Cu substituting for Al at the coincidence interface of NiAl(110) with Si-terminated 3C-SiC(111), substituting on the most compressed Al site, one solute atom per 1.16 nm², matched at 10:14 surface cells, rotated by 10.9°, SiC strained by 1.4% and -0.6%; r²SCAN (remark: not checked against measurements; an idealized interface, with no sites tried inside the SiC); segregation energy relative to a substitutional site in bulk NiAl (negative = favorable segregation) 0.08 eV
gaseous LaCl3(PMe3), name: trichloro(trimethylphosphine)lanthanum; ωB97M-V//ωB97X-D3(BJ); P 3p weight in the hole orbital created by vertical ionization 48 %; Cl 3p weight in the hole orbital created by vertical ionization 11 %; C 2p weight in the hole orbital created by vertical ionization 10 %; La 5d weight in the hole orbital created by vertical ionization 9 %; H 1s weight in the hole orbital created by vertical ionization 9 %; P 3s weight in the hole orbital created by vertical ionization 6 %
gallium zinc oxide (amorphous, 1 Ga per 2 Zn), Ga atom (neighbours O at 1.83, 1.86, 2.00 and 2.19 Å; H at 1.67 Å; nearest metal Ga at 2.96 Å; 1.67 Å from the defect) at an O vacancy holding one H (charge 0; as H on metal; the missing O was bonded to 2 Ga and 1 Zn; nearest metals Zn at 1.7 Å, Ga at 2.1 Å, Ga at 2.1 Å, Ga at 3.4 Å and Zn at 3.4 Å); HSE06 on r²SCAN geometries (remark: a learned potential made the glass; it may ionize in a larger cell; this form is never the stable one in HSE06); s-orbital spin population in the atom's PAW sphere 0.020 electrons; on-site p spin magnetisation within the PAW radius 0.029 electrons; on-site d spin population (PAW sphere) 0.005 electrons
second transition state for Hf–O bond cleavage in Hf(OH)3-OHf(OH)3 (HfO2 cluster model) by H3PO4 in aqueous solution, no further explicit waters, etchant at 1 mol/L, a path on which the metal first binds the new group; at this point: H transfer; ωB97M-V/SMD//B3LYP-D4; Hf-O Wiberg bond order (bond to the leaving group) 0.86; IAO-derived charge of the hafnium center 1.81 e; IAO atomic charge on the departing O atom -0.83 e
amorphous-phase GeSe, reaction Ge-Ge + HF → Ge-F + H-Ge of one molecule with one Ge-Ge bond, at one 2.5 Å bond picked for a low product, with the attacked Ge bonded to 3 Se and 1 Ge, and the leaving Ge to 4 Ge at angles of 82°, 107° and 112° to the bond; rev-vdW-DF2 on r²SCAN+rVV10 geometries (remark: not checked against measurements; a learned potential made the glass); pre-reactive complex energy relative to the separated reactants (free molecule and empty glass) 0.15 eV
tetragonal Hf0.5Zr0.5O2:Ga,V (P42/nmc, 9.38% Ga and 9.38% V relative to all cations), zero pressure, one Hf13Zr13Ga3V3O64 SQS; GGA-PBEsol (remark: the same calculation in r2SCAN+rVV10 missed its lab check; the tetragonal cell is distorted, and is tetragonal only on average); E − E_Pca2_1 -36.0 meV per formula unit
parallel bilayer WSi2N4, AbBcBbA BcCaCcB → AbBcBbA CaAbAaC sliding, under a normal load of 1 GPa, stacking sequence read from the bottom, uppercase = anion; DFT-LDA (remark: not checked against measurements); 2D elastic stiffness constant C11 of the monolayer 579.2 N/m; 2D elastic stiffness constant C12 of the monolayer 169.4 N/m
uncovered (110) face of tantalum, C atom (in C2H5Al; bonded to 2 H and Al, and to 2 Ta of the surface) of reacted AlMe2Cl (split into C2H5Al (on Ta), H (on Ta) and Cl (on Ta)), adsorbed at an areal density of 0.81/nm²; RPBE ΔSCF on r²SCAN+rVV10 geometries (remark: not checked against measurements; other products may be lower); ΔBE(C 1s) vs. C bonded to 3 H and Al in AlMe2Cl(g) (adsorbate-free surface work function added) -1.98 eV
oxygen atom occupying an interstitial hole at the Σ3 (111)[1-10] symmetric tilt CSL boundary in CsCl-structure NiAl, one segregated atom for every 0.57 nm² of boundary; RPBE (remark: not checked against measurements; the fracture surfaces are metastable); change in Griffith work of interfacial separation per solute atom (Rice-Wang, negative if embrittling), solute kept at the site where cleavage finds it -1.18 eV
the reaction Co(EtCp)* → Co* + (EtCp)* on Co/Si-terminated CoSi2(110); optB88-vdW//rev-vdW-DF2 (remark: this method puts whole depositions too far uphill); reaction energy with each species adsorbed separately -0.13 eV
Ni(100) with adsorbed PH3 and no other surface species or termination layer, molecularly adsorbed at 1.04 per nm²; RPBE (remark: at best metastable, as a reacted form is lower in r2SCAN+rVV10); shortest P(adsorbate)-Ni(surface) bond length 2.15 Å
gaseous GeOBr2, name: dibromooxogermanium; binary-encounter-Bethe (BEB) theory on G0W0 levels//ωB97X-D3(BJ) (remark: not checked against measurements); energy of the electron-impact ionisation cross-section maximum 68 eV
homogeneous gas reaction in which RhCl3 oxidatively adds H2S to afford RhH(SH)Cl3; ωB97X-D3(BJ) (remark: a ground state's spin is unsure); ΔS‡(298 K, 1 bar) from separated reactants on the triplet surface -140.9 J/(mol K); vibrational zero-point energy of the triplet transition state relative to that of the isolated reactants 2.2 kJ/mol
a-InGaZnO4 at a low density of 4.75 g/cm³, Ga atom (bonded to 5 O; to 4 O without the defect; 3.49 Å from the defect) at interstitial H (charge -1; as a hydroxyl; nearest metals Zn at 2.6 Å, Zn at 2.7 Å, In at 3.0 Å, Ga at 3.5 Å and In at 3.8 Å); r²SCAN (remark: such values missed their lab check; a learned potential made the glass; the structure isn't a minimum in HSE06; metals trap two of the electrons, and in HSE06 such forms are almost never as stable as charge +1; includes a lasting rearrangement of the glass); C_Q (e²qQ/h) of ⁷¹Ga -19.6 MHz; electric field gradient asymmetry parameter 0.38
hydroxylated α-Al2O3(0001) (15.3 bridging OH/nm²), Br atom (bonded to Ga; accepting 2 H bonds from O; one of 3 alike) of intact adsorbed GaBr3, adsorbed at an areal density of 0.73/nm²; r²SCAN ΔSCF on r²SCAN+rVV10 geometries (remark: not checked against measurements); chemical shift ΔEb of the bromine 3d5/2 binding energy relative to bromine bonded to gallium in GaBr3 vapour -2.43 eV; Br 3d5/2 BE shift, initial-state part (reference: Br bonded to Ga in gas-phase GaBr3) -1.56 eV; core-hole screening part of the Br 3d5/2 CLS relative to Br bonded to Ga in an isolated GaBr3 molecule -0.87 eV
chromium at the Σ19 (116)[1-10] symmetric tilt boundary of body-centered cubic Mo, one segregated atom for every 0.61 nm² of boundary; r²SCAN (remark: only its sign was checked against measurements); change in Griffith work of interfacial separation per solute atom (Rice-Wang, negative if embrittling), solute at the energetically preferred site on either fracture surface -0.09 eV; segregation-induced change in ideal work of fracture per unit area, solute at its most stable site on either fracture surface -0.02 J m-2
a free-standing (111) film of 6 cation layers cut from polar orthorhombic (Pca21) ZrO2, polar axis c, with 1 × (OH⁻ added on the positive face and H⁺ added on the negative face), doped with 2 Al for Zr and 1 O vacancy per 46 Å² cell, dopants in the outermost cation layer at the polarization's positive face; one-shot HSE06 on r²SCAN+rVV10 orbitals and geometries (remark: not checked against measurements; includes a lasting rearrangement of the host; sensitive to the arrangement of H; the k-mesh can miss a band edge); ionization potential (IP) on the positive-polarization side 7.99 eV; ionization energy (IE) at the face with negative polarization charge 6.78 eV; electron affinity of the positive polar surface 2.75 eV; electron affinity of the negative polar surface 1.54 eV; calculated VBM–CBM gap (counting any surface states) 5.2 eV
ZrN in Fm-3m, no. 225, tensile axis ∥ [221], all other σij = 0; r²SCAN; relative change in volume ΔV/V0 under 15% tensile strain 7.6 %; relative change in volume ΔV/V0 under 17.5% tensile strain 9.0 %; relative change in volume ΔV/V0 under 20% tensile strain 10.4 %; relative change in volume ΔV/V0 under 22.5% tensile strain 11.7 %; relative change in volume ΔV/V0 under 25% tensile strain 13.4 %; relative change in volume ΔV/V0 under 27.5% tensile strain 15.3 %
single silver adatom on a bare InAs(110) surface; r²SCAN+rVV10 (remark: this method missed its lab check on metal adatoms); adsorption energy relative to the free atom (negative = bound) -1.890 eV
Ge(100)-(2×1):H with one H per dimer atom, etch step (*Ge)2(*GeH)Ge• + Br2(g) → (*Ge)2(*GeH)GeBr + Br(g) (the dangling bond taking Br from Br2), in-plane cell area of 1.28 nm²; r²SCAN+rVV10 (remark: other bonds change too; without the halogen atom's spin-orbit coupling); zero-point energy correction to the reaction energy from separated reactants to separated products 0.00 eV
gas-phase formation of AlH(OH)2 and CH4 from AlH(CH3)(OH) and H2O by protonolysis; transition-state theory with Eckart tunneling on ωB97M-V//ωB97X-D3(BJ) (remark: this method missed its lab check on rates; overstated, as the saddle lies below the reactants); log10 of the bimolecular rate constant in cm³/(molecule·s) at 100 °C (high-pressure limit) -13.1; log10 of the bimolecular rate constant in cm³/(molecule·s) at 200 °C (high-pressure limit) -13.2; log10 of the bimolecular rate constant in cm³/(molecule·s) at 300 °C (high-pressure limit) -13.1; log10 of the bimolecular rate constant in cm³/(molecule·s) at 400 °C (high-pressure limit) -13.1
AlAs (space group F-43m) doped with Si to 1.4×10²¹ cm⁻³ (6.25% substitution of As), periodic dopants in charge state q = 0, undoped lattice parameters from r2SCAN, w/o SOC; HSE06 on r²SCAN geometries (remark: this method missed its lab check); calculated bandgap shift of the undoped host with the same number of holes and a uniform compensating background 0.020 eV; optical mass of the pristine host at the same hole density with compensating jellium 0.554 m₀; ħω_p (unscreened, undoped host with jellium background, equal hole density) 1.84 eV
sphalerite (ZnS), substitutional P on the S site, q = +3; r²SCAN (remark: such values missed their lab check, which had only other elements); initial-state S 2p core-level binding-energy shift relative to the perfect crystal (single atom 3.7 Å from the defect center, lower value of the 2 inequivalent sites at that distance) 0.77 eV; initial-state S 2p core-level binding energy shift relative to the pristine crystal for an atom 3.7 Å from the defect center (higher value of 2 inequivalent site types at that distance) 1.14 eV; initial-state chemical shift of the sulfur 2p binding energy for one atom 3.8 Å from the centre of the defect, referenced to the perfect lattice 0.90 eV; initial-state chemical shift of the zinc 2p binding energy for one atom 3.9 Å from the centre of the defect, referenced to the perfect lattice 1.40 eV; initial-state chemical shift of the sulfur 2p binding energy for one atom 3.9 Å from the centre of the defect, referenced to the perfect lattice 0.98 eV; initial-state chemical shift of the sulfur 2p binding energy for one atom 4.0 Å from the centre of the defect, referenced to the perfect lattice 1.24 eV
amorphous-phase Ga2O3, reaction Ga-O + HF → Ga-F + H-O of one molecule with one Ga-O bond, bond selected as typical, Ga–O distance 1.84 Å, first shell of 5 O for the attacked Ga and 3 Ga for the leaving O, Ga–O–Ga angles involving the bond 99°, 129°; r²SCAN+rVV10 (remark: this method missed its lab check on reaction energies; a learned potential made the glass; other bonds change too; the search is unsure in glasses with a metal; the attacked bond doesn't fully break); reaction free energy ΔG (T = 25 °C, p = 1 bar for each gas) -0.11 eV; reaction free energy ΔG (T = 400 °C, p = 1 bar for each gas) 0.47 eV; reaction free energy ΔG (T = 900 °C, p = 1 bar for each gas) 1.21 eV